Relaxed structures from a DFT study of C on Si's site near the interface of SiO2 on 4H-SiC(1-100)

They can include metastable forms and reference structures, such as a clean host or a free molecule. Learned potentials proposed many of the starting structures, and made any amorphous part.

A periodic cell (C81H4O69Si111, charge +2), relaxed in r2SCAN:
265
Lattice="12.3112 0 0 0 10.0772 0 -0.1149 0.7693 25.09" pbc="T T T"
Si 7.521 5.151 0.115
C 7.779 7.048 0.138
H 3.056 9.998 0.149
C 4.585 6.973 0.21
C 1.471 7.191 0.247
Si 10.721 5.119 0.319
Si 1.51 5.32 0.303
C 4.461 5.267 0.274
C 10.723 7.018 0.339
C 5.898 4.627 0.975
Si 6.03 2.695 1.078
Si 12.294 2.655 1.128
Si 3.059 2.811 1.105
C 9.095 4.544 1.097
C 3.161 4.743 1.136
Si 3.05 7.73 1.145
Si 6.123 7.726 1.087
Si 9.152 2.695 1.194
C -0.001 4.547 1.152
Si 9.189 7.789 1.212
Si 12.274 7.784 1.192
C 3.054 9.605 1.175
C 6.151 9.611 1.157
C 9.181 9.662 1.162
C 12.227 9.653 1.177
Si 1.506 0.201 2.018
Si 4.582 0.193 2.018
C 1.54 2.11 2
C 4.54 2.089 2.004
C 7.591 2.099 2.028
C 10.728 2.097 2.042
Si 7.637 0.192 2.076
Si 10.715 0.203 2.082
Si 6.067 5.216 2.848
Si 9.153 5.212 2.886
Si 12.271 5.209 2.926
Si 3.063 5.267 2.934
C 3.044 7.147 2.933
C 6.141 7.11 2.868
C 9.191 7.112 2.93
C 12.269 7.11 2.935
Si 1.508 2.714 3.794
Si 4.561 2.71 3.793
Si 7.629 2.71 3.802
Si 10.727 2.713 3.81
C 1.511 4.605 3.806
C 4.575 4.601 3.811
C 7.618 4.597 3.77
C 10.711 4.602 3.79
Si 7.648 7.747 3.82
Si 10.736 7.747 3.837
Si 1.501 7.76 3.826
Si 4.589 7.763 3.797
C 1.494 9.648 3.803
C 4.588 9.646 3.802
C 7.659 9.633 3.835
C 10.725 9.633 3.837
Si 3.036 0.193 4.696
Si 6.113 0.196 4.708
Si 9.192 0.194 4.726
Si 12.27 0.197 4.711
C 3.032 2.087 4.691
C 6.102 2.086 4.685
C 9.184 2.089 4.694
C 12.271 2.094 4.688
Si 1.498 5.235 5.595
Si 4.578 5.233 5.583
Si 7.641 5.232 5.567
Si 10.722 5.234 5.577
C 1.499 7.13 5.601
C 4.589 7.129 5.574
C 7.659 7.124 5.585
C 10.732 7.124 5.6
Si 3.029 2.713 6.464
Si 6.114 2.712 6.454
Si 9.195 2.714 6.475
Si 12.265 2.716 6.468
C 3.039 4.604 6.487
C 6.111 4.599 6.461
C 9.19 4.602 6.465
C 12.258 4.605 6.477
Si 3.046 7.751 6.484
Si 6.122 7.754 6.476
Si 9.196 7.753 6.491
Si 12.268 7.752 6.5
C 3.036 9.639 6.474
C 6.123 9.64 6.477
C 9.203 9.641 6.495
C 12.271 9.639 6.486
C 4.577 2.087 7.324
C 7.655 2.088 7.348
C 1.484 2.088 7.351
C 10.739 2.096 7.383
Si 1.494 10.27 7.374
Si 4.577 10.269 7.355
Si 7.662 10.273 7.372
Si 10.74 10.274 7.393
Si 6.114 5.234 8.231
C 6.137 7.125 8.242
Si 3.041 5.232 8.277
Si 9.197 5.238 8.251
Si 12.253 5.235 8.269
C 3.052 7.126 8.268
C 9.201 7.129 8.264
C 12.263 7.126 8.281
Si 1.476 2.707 9.123
Si 4.581 2.715 9.079
Si 7.655 2.717 9.117
C 1.477 4.595 9.147
C 7.649 4.603 9.097
Si 4.612 7.741 9.145
C 4.589 9.625 9.121
C 7.674 9.643 9.145
Si 10.745 2.721 9.175
C 4.599 4.603 9.163
C 10.718 4.61 9.202
Si 1.502 7.75 9.156
Si 7.667 7.758 9.155
Si 10.721 7.755 9.185
C 1.492 9.637 9.153
C 10.749 9.643 9.173
C 3.041 2.055 9.916
C 6.103 2.079 9.96
C 9.189 2.085 10.019
Si 3.05 10.236 10.013
Si 6.121 10.272 10.001
C -0.025 2.102 10.108
Si -0.032 10.274 10.092
Si 9.211 10.278 10.054
Si 7.64 5.251 10.842
Si 1.473 5.244 10.919
C 1.508 7.133 10.933
C 4.659 7.125 10.93
C 7.674 7.143 10.937
Si 4.636 5.232 10.98
Si 10.716 5.263 11.012
C 10.703 7.152 10.991
Si 3.028 2.713 11.615
Si 6.051 2.692 11.708
C 3.026 4.598 11.746
Si 9.215 2.69 11.784
C 9.107 4.565 11.783
Si 3.1 7.707 11.78
Si -0.04 7.764 11.82
Si 6.168 7.81 11.842
C 3.069 9.579 11.791
C 6.133 9.687 11.769
C 9.219 9.699 11.845
Si -0.025 2.761 11.924
C 6.203 4.559 11.859
C -0.055 4.65 11.933
Si 9.169 7.82 11.885
C -0.027 9.628 11.887
C 4.508 2.1 12.594
C 1.611 2.047 12.667
C 7.594 2.122 12.651
C 10.725 2.085 12.726
Si 1.559 10.214 12.707
Si 4.583 10.285 12.663
Si 7.648 10.325 12.693
Si 10.76 10.289 12.818
O 8.703 4.943 13.147
O 3.278 6.938 13.231
O 12.223 7.102 13.318
Si 7.147 4.474 13.527
Si 2.987 5.348 13.46
O 6.382 7.495 13.465
O 8.969 7.558 13.512
Si 0.072 5.507 13.635
H 10.658 2.489 13.747
O 7.332 2.846 13.872
O 2.115 2.519 13.955
Si 3.761 2.786 14.141
H 4.617 9.828 14.067
O 1.56 5.249 14.193
O 1.733 9.686 14.221
O 7.608 9.715 14.201
O 4.004 4.411 14.322
Si 7.654 8.083 14.356
O 10.833 9.836 14.386
O 11.393 5.076 14.827
O 6.64 5.131 14.868
O 4.209 2.082 15.492
Si 1.774 8.975 15.677
O 2.807 7.716 15.754
O 7.654 7.801 15.943
Si 11.201 9.408 15.921
O 0.244 8.506 15.966
Si 11.378 4.676 16.402
Si 6.137 5.151 16.409
O 11.066 3.089 16.486
O 5.092 6.389 16.501
O 9.958 8.671 16.608
O 2.3 10.089 16.74
O 11.543 0.605 16.838
Si 4.233 2.831 16.935
Si 3.994 7.505 16.858
O 5.54 3.754 16.959
O 3.014 3.879 17.115
O 10.176 5.459 17.122
O 4.632 9.005 17.116
O 0.5 4.928 17.156
O 7.476 5.248 17.254
Si 8.515 8.336 17.256
Si 11.765 2.029 17.493
O 1.01 2.416 17.698
Si 3.597 10.14 17.727
O 4.198 1.556 17.937
Si 1.587 3.926 17.857
Si 8.838 5.522 18.028
O 7.783 9.618 17.982
O 3.241 7.093 18.241
O 8.691 7.13 18.36
O 11.145 2.167 18.973
O 8.933 4.35 19.165
O 3.171 9.594 19.195
O 1.862 4.314 19.404
Si 8.052 10.185 19.51
Si 3.335 8.02 19.569
O 9.634 9.787 19.608
O 7.947 1.764 19.801
O 4.831 7.796 20.138
Si 8.624 3.22 20.318
O 11.726 8.15 20.337
O 2.117 7.616 20.529
O 7.057 9.293 20.505
Si 11.374 2.177 20.576
Si 10.721 9.381 20.724
Si 1.297 4.349 20.916
Si 6.137 8.033 21.044
O 9.98 2.802 21.116
O 0.308 3.072 21.107
O 0.434 5.725 21.085
Si 0.629 7.335 21.08
O 11.584 10.715 21.07
O 6.967 6.634 21.163
O 7.815 4.13 21.435
O 9.713 8.972 21.929
O 2.579 4.268 21.976
Si 7.797 5.606 22.111
O 9.233 6.403 22.348
O 5.53 8.2 22.543
O 0.568 7.895 22.595
Si 9.37 7.875 23.011
O 2.946 8.847 23.129
Si 2.841 4.605 23.543
Si 4.485 8.745 23.619
Si 1.405 8.774 23.638
O 7.268 5.45 23.653
O 0.793 10.3 23.687
O 4.966 10.319 23.778
O 7.627 0.871 23.851
O 10.491 0.866 23.879
O 1.503 5.466 23.899
O 8.013 8.256 23.904
H 10.682 5.479 23.999
O 4.158 5.556 24.013
O 10.597 8.143 24.067
Si 6.141 1.05 24.538
Si 11.988 1.041 24.535
Si 9.056 1.205 24.568
O 2.916 3.305 24.555
O -0.09 2.66 24.742
O 5.893 2.66 24.721
O 9.055 2.826 24.783

A periodic cell (C81H4O69Si111, charge +2), relaxed in r2SCAN:
265
Lattice="12.3112 0 0 0 10.0772 0 -0.1149 0.7693 25.09" pbc="T T T"
Si 7.506 5.16 0.122
C 7.738 7.072 0.168
C 1.498 7.185 0.226
C 4.599 7.582 0.161
H 3.025 10.036 0.166
Si 10.726 5.139 0.319
Si 1.529 5.305 0.29
C 10.726 7.032 0.348
C 4.463 4.683 0.384
C 5.859 4.585 1.016
Si 12.279 2.653 1.14
C 0.017 4.542 1.142
C 9.084 4.555 1.094
Si 3.032 7.762 1.135
Si 6.165 7.817 1.059
C 6.168 9.711 1.127
Si 3.013 2.675 1.157
Si 6.074 2.656 1.154
Si 9.167 2.711 1.202
C 3.184 4.636 1.158
Si 9.197 7.765 1.193
Si 12.271 7.76 1.173
C 12.223 9.638 1.178
C 3.035 9.653 1.195
C 9.183 9.661 1.159
Si 4.593 0.188 2.031
C 1.502 2.081 2.042
C 4.544 2.076 2.026
Si 1.466 0.18 2.05
Si 7.669 0.204 2.081
Si 10.712 0.192 2.084
C 7.622 2.11 2.062
C 10.728 2.094 2.052
C 6.14 7.127 2.836
Si 6.06 5.232 2.881
Si 9.156 5.22 2.892
Si 12.278 5.205 2.929
C 3.051 7.127 2.905
C 9.196 7.115 2.933
C 12.278 7.103 2.928
Si 3.076 5.239 2.96
Si 1.501 2.705 3.83
Si 4.564 2.703 3.826
Si 7.64 2.715 3.834
Si 10.73 2.71 3.823
C 1.516 4.594 3.809
C 4.58 4.596 3.832
C 7.615 4.602 3.772
C 10.715 4.597 3.786
Si 1.501 7.74 3.824
Si 7.658 7.743 3.808
Si 10.739 7.737 3.83
Si 4.596 7.751 3.787
C 1.492 9.63 3.817
C 4.589 9.635 3.802
C 7.659 9.633 3.831
C 10.727 9.628 3.839
Si 3.038 0.181 4.704
Si 6.12 0.187 4.712
Si 9.195 0.188 4.73
Si 12.267 0.185 4.723
C 3.032 2.078 4.703
C 6.106 2.081 4.694
C 9.19 2.087 4.706
C 12.268 2.084 4.703
Si 1.502 5.228 5.609
Si 4.58 5.23 5.607
Si 7.644 5.233 5.578
Si 10.726 5.23 5.581
C 1.505 7.12 5.599
C 4.591 7.124 5.568
C 7.658 7.124 5.578
C 10.738 7.12 5.596
Si 3.032 2.706 6.483
Si 6.117 2.707 6.47
Si 9.2 2.711 6.489
Si 12.265 2.709 6.485
C 3.041 4.597 6.496
C 6.115 4.595 6.467
C 9.193 4.6 6.465
C 12.26 4.598 6.479
Si 3.05 7.744 6.486
Si 6.126 7.75 6.476
Si 9.2 7.748 6.487
Si 12.271 7.744 6.501
C 3.039 9.632 6.477
C 6.124 9.636 6.478
C 9.204 9.636 6.496
C 12.272 9.632 6.492
C 4.58 2.081 7.33
C 1.485 2.082 7.358
C 7.658 2.084 7.353
C 10.74 2.091 7.392
Si 1.496 10.264 7.38
Si 4.582 10.263 7.36
Si 7.665 10.268 7.375
Si 10.741 10.268 7.397
Si 6.117 5.23 8.24
C 6.138 7.122 8.241
Si 3.044 5.227 8.289
Si 9.2 5.234 8.257
Si 12.256 5.23 8.277
C 3.055 7.12 8.268
C 9.204 7.126 8.26
C 12.267 7.121 8.281
Si 1.478 2.701 9.134
Si 4.584 2.71 9.088
Si 7.658 2.713 9.126
C 7.652 4.599 9.098
Si 4.616 7.737 9.147
C 4.591 9.621 9.123
C 7.675 9.639 9.145
Si 10.748 2.716 9.186
C 1.479 4.591 9.151
C 4.601 4.598 9.168
C 10.72 4.606 9.204
Si 1.506 7.746 9.158
Si 7.67 7.754 9.153
Si 10.724 7.75 9.184
C 1.495 9.632 9.156
C 10.75 9.639 9.175
C 3.044 2.052 9.92
C 6.105 2.076 9.963
C 9.19 2.082 10.023
Si 3.054 10.231 10.015
Si 6.124 10.269 10.002
C -0.024 2.099 10.113
Si -0.03 10.271 10.093
Si 9.214 10.274 10.054
Si 7.641 5.245 10.846
Si 1.477 5.24 10.925
C 1.512 7.129 10.934
C 4.661 7.121 10.93
C 7.677 7.139 10.935
Si 4.639 5.228 10.987
Si 10.72 5.259 11.018
C 10.706 7.149 10.991
Si 3.03 2.707 11.621
Si 6.055 2.686 11.714
C 3.028 4.593 11.749
Si 9.216 2.685 11.79
C 9.109 4.564 11.784
Si 3.105 7.704 11.781
Si -0.036 7.763 11.819
Si 6.171 7.806 11.84
C 3.071 9.575 11.794
C 6.136 9.684 11.769
C 9.221 9.696 11.844
Si -0.02 2.757 11.934
C -0.053 4.649 11.936
C 6.204 4.557 11.862
Si 9.173 7.818 11.881
C -0.024 9.626 11.887
C 4.511 2.096 12.597
C 7.595 2.12 12.647
C 1.609 2.047 12.664
C 10.726 2.085 12.726
Si 1.564 10.217 12.701
Si 4.587 10.281 12.664
Si 7.652 10.325 12.689
Si 10.763 10.288 12.811
O 8.705 4.938 13.15
O 3.282 6.934 13.233
O 12.227 7.103 13.318
Si 7.149 4.468 13.529
Si 2.99 5.344 13.461
O 6.384 7.491 13.463
O 8.971 7.554 13.509
Si 0.076 5.507 13.634
H 10.655 2.484 13.749
O 7.334 2.843 13.876
O 2.118 2.521 13.958
Si 3.763 2.781 14.14
H 4.622 9.822 14.066
O 1.563 5.251 14.198
O 1.731 9.695 14.22
O 7.612 9.713 14.198
O 4.008 4.408 14.325
Si 7.656 8.082 14.349
O 10.833 9.833 14.38
O 11.396 5.079 14.827
O 6.654 5.127 14.875
O 4.212 2.082 15.496
Si 1.772 8.986 15.673
O 2.806 7.728 15.754
O 7.655 7.804 15.939
Si 11.2 9.411 15.913
O 0.246 8.514 15.97
Si 11.366 4.686 16.401
Si 6.133 5.159 16.407
O 11.044 3.101 16.495
O 5.094 6.402 16.483
O 9.962 8.671 16.605
O 2.297 10.1 16.74
O 11.53 0.613 16.827
Si 4 7.518 16.848
Si 4.226 2.837 16.932
O 5.524 3.77 16.967
O 2.995 3.875 17.108
O 10.162 5.478 17.11
O 4.634 9.018 17.115
O 0.484 4.932 17.169
Si 8.514 8.351 17.245
O 7.458 5.26 17.275
Si 11.74 2.032 17.492
O 0.985 2.418 17.711
Si 3.595 10.151 17.723
O 4.191 1.568 17.943
Si 1.573 3.923 17.851
Si 8.831 5.545 18.025
O 7.789 9.647 17.957
O 3.261 7.095 18.237
O 8.683 7.152 18.36
O 11.11 2.155 18.972
O 8.942 4.381 19.17
O 3.168 9.601 19.192
O 1.86 4.301 19.405
Si 8.049 10.217 19.484
Si 3.331 8.027 19.56
O 9.623 9.795 19.605
O 7.941 1.796 19.781
O 4.81 7.808 20.172
Si 8.61 3.252 20.315
O 11.698 8.132 20.37
O 2.096 7.608 20.495
O 7.038 9.339 20.469
Si 11.334 2.162 20.573
Si 10.689 9.371 20.735
Si 1.273 4.314 20.902
O 9.954 2.811 21.122
O 0.276 3.053 21.097
O 0.453 5.706 21.11
Si 0.625 7.323 21.078
Si 6.119 8.108 21.056
O 11.554 10.707 21.078
O 6.923 6.702 21.24
O 7.792 4.174 21.424
O 9.666 8.975 21.928
O 2.553 4.145 21.987
Si 7.779 5.642 22.126
O 9.219 6.41 22.371
O 5.514 8.416 22.536
O 0.616 7.873 22.595
Si 9.364 7.889 23.04
O 2.926 9.02 23.056
Si 4.466 9.091 23.532
Si 2.77 4.428 23.553
Si 1.412 8.804 23.615
O 4.947 10.658 23.632
O 7.232 5.463 23.667
O 0.768 10.309 23.683
O 7.64 0.915 23.832
O 10.489 0.876 23.877
O 1.575 5.458 23.886
O 7.992 8.247 23.907
H 10.686 5.478 24.006
O 10.631 8.133 24.037
O 4.23 5.226 24.167
Si 11.976 1.042 24.547
Si 6.169 1.174 24.504
Si 9.065 1.216 24.576
O 2.811 3.173 24.601
O 5.96 2.779 24.737
O -0.091 2.662 24.753
O 9.063 2.836 24.797

A periodic cell (C81H4O69Si111, charge +2), relaxed in r2SCAN:
265
Lattice="12.3112 0 0 0 10.0772 0 -0.1149 0.7693 25.09" pbc="T T T"
C 4.609 7.356 0.057
Si 7.658 5.145 0.217
C 7.737 7.047 0.212
C 1.463 7.187 0.2
H 2.997 10.074 0.155
Si 10.716 5.138 0.344
Si 1.334 5.288 0.287
C 10.721 7.03 0.356
C 2.931 4.615 1.039
Si 6.2 7.809 1.033
Si 2.995 2.721 1.097
C 9.139 4.53 1.145
Si 2.969 7.826 1.115
C 6.166 9.686 1.127
Si 12.268 2.65 1.16
Si 6.149 2.655 1.208
Si 9.197 2.683 1.238
O 6.345 4.451 1.247
C 12.231 4.533 1.201
Si 9.212 7.754 1.203
Si 12.253 7.767 1.175
C 9.179 9.646 1.165
C 12.217 9.641 1.178
C 3.025 9.674 1.177
Si 1.468 0.199 2.045
Si 4.592 0.213 2.011
C 1.51 2.083 2.024
C 4.56 2.139 1.982
Si 7.673 0.181 2.095
Si 10.713 0.179 2.098
C 7.654 2.076 2.097
C 10.736 2.072 2.081
Si 3.07 5.26 2.846
C 6.154 7.093 2.798
Si 9.201 5.214 2.938
C 3.064 7.144 2.854
C 9.216 7.106 2.945
C 12.285 7.104 2.927
Si 6.164 5.223 2.955
Si 12.274 5.205 2.954
C 4.603 4.6 3.73
Si 1.517 2.71 3.809
Si 4.573 2.707 3.803
Si 10.747 2.7 3.848
C 1.544 4.602 3.778
C 7.667 4.59 3.82
C 10.734 4.588 3.827
Si 1.509 7.746 3.812
Si 7.681 7.734 3.814
Si 10.754 7.735 3.845
Si 4.6 7.754 3.76
C 1.501 9.632 3.807
C 4.6 9.643 3.776
C 7.665 9.617 3.838
C 10.735 9.62 3.848
Si 7.667 2.696 3.864
Si 3.047 0.183 4.695
Si 6.125 0.184 4.712
Si 9.208 0.177 4.744
Si 12.282 0.185 4.726
C -0.019 2.084 4.703
C 3.049 2.082 4.682
C 6.112 2.08 4.685
C 9.208 2.075 4.726
C 4.602 7.127 5.537
Si 1.524 5.228 5.59
Si 4.594 5.234 5.568
Si 7.673 5.228 5.615
Si 10.744 5.226 5.61
C 1.52 7.121 5.582
C 7.669 7.117 5.578
C 10.751 7.116 5.604
C 6.119 4.593 6.449
Si -0.027 2.708 6.488
Si 3.047 2.704 6.472
Si 6.124 2.703 6.47
Si 9.216 2.704 6.51
C -0.024 4.598 6.476
C 3.063 4.596 6.464
C 9.214 4.594 6.488
Si -0.025 7.743 6.502
Si 3.061 7.745 6.475
Si 6.135 7.748 6.471
Si 9.214 7.745 6.497
C -0.026 9.631 6.49
C 3.051 9.632 6.464
C 6.131 9.633 6.471
C 9.214 9.631 6.502
C 4.589 2.078 7.323
C 1.504 2.081 7.352
C 7.664 2.081 7.351
C 10.758 2.089 7.394
Si 1.51 10.263 7.379
Si 4.59 10.26 7.359
Si 7.672 10.264 7.379
Si 10.756 10.267 7.404
Si 6.121 5.226 8.237
C 6.144 7.118 8.231
Si -0.038 5.228 8.28
Si 3.059 5.225 8.277
Si 9.214 5.23 8.276
C -0.031 7.12 8.277
C 3.066 7.119 8.252
C 9.213 7.122 8.263
Si 1.492 2.699 9.135
Si 4.594 2.705 9.088
Si 7.665 2.709 9.132
C 1.497 4.59 9.142
C 7.656 4.597 9.091
Si 4.623 7.734 9.142
C 4.597 9.617 9.116
C 7.681 9.635 9.142
Si 10.758 2.715 9.195
C 4.608 4.595 9.158
C 10.738 4.607 9.205
Si 1.518 7.745 9.155
Si 7.677 7.75 9.154
Si 10.736 7.75 9.188
C 1.506 9.631 9.151
C 10.76 9.639 9.174
C 3.055 2.049 9.915
C 6.11 2.072 9.959
C 9.2 2.082 10.019
Si 3.063 10.229 10.015
Si 6.13 10.266 10
C -0.01 2.1 10.11
Si -0.019 10.273 10.093
Si 9.22 10.275 10.054
Si 7.647 5.237 10.847
Si 1.487 5.237 10.925
C 1.522 7.128 10.928
C 4.666 7.115 10.922
C 7.682 7.135 10.932
Si 4.649 5.222 10.985
Si 10.726 5.26 11.025
C 10.716 7.152 10.991
Si 3.039 2.701 11.62
Si 6.068 2.678 11.72
C 3.037 4.589 11.745
Si 9.213 2.687 11.799
C 9.125 4.563 11.769
Si 3.113 7.7 11.777
Si -0.027 7.766 11.815
Si 6.175 7.804 11.832
C 3.077 9.57 11.793
C 6.14 9.677 11.761
C 9.225 9.696 11.84
Si -0.011 2.758 11.939
C 6.208 4.551 11.853
C -0.042 4.653 11.936
Si 9.178 7.819 11.879
C -0.016 9.629 11.886
C 4.518 2.09 12.595
C 7.606 2.118 12.631
C 1.615 2.05 12.655
C 10.737 2.09 12.72
Si 1.572 10.222 12.697
Si 4.594 10.277 12.659
Si 7.65 10.33 12.678
Si 10.765 10.295 12.805
O 8.702 4.949 13.139
O 3.288 6.928 13.228
O 12.241 7.109 13.316
Si 7.159 4.453 13.523
Si 2.995 5.337 13.459
O 6.382 7.493 13.456
O 8.973 7.562 13.508
Si 0.082 5.513 13.635
H 10.664 2.484 13.744
O 7.311 2.839 13.882
O 2.126 2.525 13.953
Si 3.77 2.774 14.135
H 4.631 9.814 14.061
O 1.568 5.25 14.201
O 1.731 9.712 14.223
O 7.608 9.719 14.19
O 4.011 4.403 14.328
Si 7.653 8.089 14.337
O 10.829 9.839 14.379
O 11.391 5.108 14.836
O 6.65 5.135 14.857
O 4.205 2.074 15.497
O 2.799 7.738 15.745
Si 1.767 8.999 15.672
O 7.644 7.814 15.931
Si 11.189 9.42 15.911
O 0.24 8.533 15.976
Si 11.354 4.697 16.403
Si 6.127 5.159 16.383
O 11.033 3.111 16.488
O 5.088 6.403 16.468
O 9.954 8.673 16.608
O 11.501 0.62 16.839
Si 3.997 7.52 16.828
O 2.297 10.099 16.755
Si 4.223 2.835 16.927
O 5.515 3.777 16.959
O 2.983 3.859 17.118
O 4.638 9.015 17.105
O 0.477 4.935 17.165
O 10.158 5.468 17.156
Si 8.498 8.361 17.234
O 7.453 5.263 17.254
Si 11.71 2.042 17.496
O 0.955 2.42 17.733
Si 3.607 10.15 17.719
Si 1.557 3.921 17.849
O 4.202 1.567 17.944
O 7.774 9.663 17.947
Si 8.803 5.555 18.035
O 3.26 7.094 18.22
O 8.652 7.165 18.36
O 11.061 2.173 18.972
O 8.86 4.416 19.217
O 3.206 9.596 19.198
O 1.834 4.316 19.402
Si 3.331 8.015 19.545
Si 8.015 10.233 19.473
O 9.586 9.829 19.619
O 7.883 1.808 19.799
O 4.796 7.755 20.187
Si 8.546 3.268 20.342
O 11.685 8.191 20.343
O 7.019 9.319 20.448
O 2.082 7.619 20.474
Si 11.28 2.19 20.572
Si 10.652 9.397 20.741
Si 1.203 4.361 20.877
O 0.369 5.751 21.039
Si 0.597 7.356 21.035
O 11.499 0.663 21.101
O 9.899 2.83 21.131
O 0.216 3.094 21.088
Si 6.102 8.106 21.054
O 6.869 6.698 21.364
O 7.731 4.163 21.494
O 9.636 8.928 21.918
O 2.453 4.254 21.994
Si 7.731 5.617 22.221
O 9.177 6.369 22.447
O 5.482 8.523 22.506
O 0.611 7.88 22.564
Si 9.346 7.872 23.063
O 2.888 9.069 23.071
Si 4.426 9.168 23.488
Si 2.551 4.494 23.581
Si 1.358 8.821 23.604
O 0.734 10.329 23.668
O 4.905 10.702 23.72
O 7.625 0.929 23.838
O 7.201 5.423 23.8
O 10.469 0.872 23.875
O 1.189 5.317 23.915
O 7.963 8.21 23.922
H 10.669 5.47 24.034
O 10.624 8.131 24.036
Si 6.177 1.208 24.541
O 2.804 3.182 24.54
Si 11.951 1.052 24.552
Si 9.056 1.21 24.588
C 3.614 5.687 24.744
O 12.185 2.668 24.766
O 6.016 2.833 24.777
O 9.062 2.829 24.823
C 4.186 6.828 24.851
